cubic perovskite BaRuO3 in Pm-3m by DFT (PBE) (remark: doubtful) -> largest spin moment on one atom 1.320 μB